Compound & Space group & Theory & Result \\
\hline
La₂MnPt₉ & P4/mmm, no. 123 & DFT (r2SCAN) & Mn quadrupolar coupling magnitude 2.72 MHz; Mn NQR frequency ν_NQR (highest line) 0.803 MHz \\
CeIr2B2C & I4/mmm & DFT (r2SCAN) & B quadrupolar coupling magnitude 1.14 MHz; B NQR frequency ν_NQR (highest line) 0.568 MHz; C-site V_zz -2.57 ×10²¹ V/m²; asymmetry parameter η of the C EFG tensor 0.03 \\
K₂HgZn₂Se₄ & C2/m, no. 12 & r2SCAN+rVV10 & Hg quadrupolar coupling magnitude 409 MHz; Hg NQR frequency ν_NQR (highest line) 205 MHz \\
CuNi₂IrO₆ & P1, no. 1 & r2SCAN+U & Ir quadrupolar coupling magnitude 257 MHz; Ir NQR frequency ν_NQR (highest line) 134 MHz \\